DFT results

MoSi2 in I4/mmm, cleavage through a sheet of Zr on Mo sites in the (001) plane, C11b structure, 2.44 Zr per nm² or 1 per 4 primitive cells of the plane, neutral cell, cut between atomic planes 1.33 Å apart, with Si outermost on both sides by r2SCAN (remark: not checked against measurements) -> change in rigid work of separation per Zr atom relative to the pure crystal -0.79 eV, peak tensile stress in unrelaxed cleavage 33.4 GPa, relative change in maximum cleavage stress compared with the pristine crystal -5.5 %